Calculations on P on the O site in alpha-aluminium oxide [R-3c] (μ<sub>tot</sub>(q = +5) = 0 μB, μ<sub>tot</sub>(q = +4) = 1 μB) with DD-r2SCAN (remark: it has rearranged away from the named sites; an unsure charge correction; such barriers missed their lab check, and real ones can be far lower) yield a classical barrier for hole capture at charge state +4 (configuration-coordinate diagram) of 0.54 eV and an E<sub>b</sub> (Marcus), hole capture, q = +4 of 0.53 eV. With HISS, we obtain for P on C's site next to a vacancy of Si in 4H-SiC [P63mc] (on the hexagonal site of Si and the quasi-cubic site of C, net spin 1 μB at charge 0 and 0 μB at charge -1) (remark: the same atoms are lower as another defect; the spin is unsure; it has rearranged away from the named sites; one charge would lose its carrier to a band; the carrier changes its orbital on the way; one vibration describes it poorly; from an extrapolated curve; such barriers missed their lab check, and real ones can be far lower) a height of the crossing point above the initial-state minimum in the configuration coordinate diagram, electron capture at q = 0 of 1.73 eV. With HISS, we obtain for P on the O site in monoclinic hafnium dioxide (O sublattice position coordinated by 4 Hf atoms, mean separation 2.20 Å, total spin magnetization 0 μB (charge state +5), 1 μB (charge state +4), metastable state of the +5 defect) (remark: it has rearranged away from the named sites; one charge is never the lowest (negative U); an unsure charge correction; the carrier moves to other atoms on the way, and a lower barrier may exist; one vibration describes it poorly; such barriers missed their lab check, and real ones can be far lower) a height of the crossing point above the initial-state minimum in the configuration coordinate diagram, electron capture at q = +5 of 1.17 eV and a nonradiative electron capture barrier in the Marcus approximation, charge state +5 before capture of 0.18 eV. Calculations on a silicon–nitrogen divacancy (Va<sub>Si</sub>–Va<sub>N</sub>) in beta-trisilicon tetranitride (N sublattice position coordinated by 3 Si atoms, mean separation 1.73 Å, total spin magnetization 0 μB (charge state -1), 1 μB (charge state -2), metastable state of the -1 defect) with HSE06 (remark: a lower electronic state was found; one charge is never the lowest (negative U); such barriers missed their lab check, and real ones can be far lower) yield a classical barrier for hole capture at charge state -2 (configuration-coordinate diagram) of 0.07 eV and an E<sub>b</sub> (Marcus), hole capture, q = -2 of 0.05 eV. Calculations on Ru on the Ga site in GaN (gallium(III) nitride) (total spin moment of 3 μB in the 0 charge state and 4 μB in the -1 charge state, with a metastable structure in the 0 charge state) with HSE06 (remark: a lower electronic state was found; the spin is unsure; the carrier changes its orbital on the way; from an extrapolated curve; such barriers missed their lab check, and real ones can be far lower) yield a height of the crossing point above the initial-state minimum in the configuration coordinate diagram, electron capture at q = 0 of 0.01 eV and a classical barrier for hole capture at charge state -1 (configuration-coordinate diagram) of 2.14 eV. With HSE06, we obtain for an Ag substitutional in Ge (germanium) (μ<sub>tot</sub>(q = 0) = 1 μB, μ<sub>tot</sub>(q = -1) = 2 μB) (remark: the spin is unsure; such barriers missed their lab check, and real ones can be far lower) a height of the crossing point above the initial-state minimum in the configuration coordinate diagram, electron capture at q = 0 of 0.93 eV, a nonradiative electron capture barrier in the Marcus approximation, charge state 0 before capture of 1.09 eV and an E<sub>b</sub> (Marcus), hole capture, q = -1 of 0.18 eV. Calculations on a N interstitial defect in monoclinic gallia (total spin moment of 1 μB in the +2 charge state and 2 μB in the +1 charge state, with a metastable structure in the +2 charge state) with r2SCAN (remark: the host also self-traps holes; such barriers missed their lab check, and real ones can be far lower) yield a classical barrier for hole capture at charge state +1 (configuration-coordinate diagram) of 0.12 eV. Calculations on the H–Ag complex (H<sub>i</sub>–Ag<sub>Si</sub>) in Si (elemental silicon) (μ<sub>tot</sub>(q = +1) = 1 μB, μ<sub>tot</sub>(q = 0) = 2 μB) with r2SCAN (remark: the spin is unsure; the carrier changes its orbital on the way; from an extrapolated curve; such barriers missed their lab check, and real ones can be far lower) yield a classical barrier for hole capture at charge state 0 (configuration-coordinate diagram) of 0.00 eV. Calculations on Os on Zr's site in monoclinic ZrO2 [P21/c] (net spin 3 μB at charge +1 and 2 μB at charge 0) with HSE06 (remark: from an extrapolated curve; such barriers missed their lab check, and real ones can be far lower) yield a height of the crossing point above the initial-state minimum in the configuration coordinate diagram, electron capture at q = +1 of 0.99 eV. With HSE06, we obtain for Zn on Ga's site next to a vacancy of O in InGaZnO4 [P2/m] (with its cations ordered, on the O site with 2 Ga + 2 Zn neighbours at a mean 1.99 Å, net spin 1 μB at charge 0 and 0 μB at charge -1) (remark: one charge is never the lowest (negative U); such barriers missed their lab check, and real ones can be far lower) a height of the crossing point above the initial-state minimum in the configuration coordinate diagram, electron capture at q = 0 of 0.20 eV and a classical barrier for hole capture at charge state -1 (configuration-coordinate diagram) of 0.72 eV. With HSE06, we obtain for a Pt interstitial defect in low quartz (silicon dioxide) (total spin moment of 1 μB in the -1 charge state and 0 μB in the -2 charge state, with a metastable structure in the -1 charge state) (remark: one charge is never the lowest (negative U); such barriers missed their lab check, and real ones can be far lower) a height of the crossing point above the initial-state minimum in the configuration coordinate diagram, electron capture at q = -1 of 1.79 eV and a nonradiative electron capture barrier in the Marcus approximation, charge state -1 before capture of 1.45 eV. Calculations on Ru on the Al site in AlN (aluminium nitride) (μ<sub>tot</sub>(q = +1) = 0 μB, μ<sub>tot</sub>(q = 0) = 1 μB) with HISS (remark: from an extrapolated curve; such barriers missed their lab check, and real ones can be far lower) yield a height of the crossing point above the initial-state minimum in the configuration coordinate diagram, electron capture at q = +1 of 2.20 eV.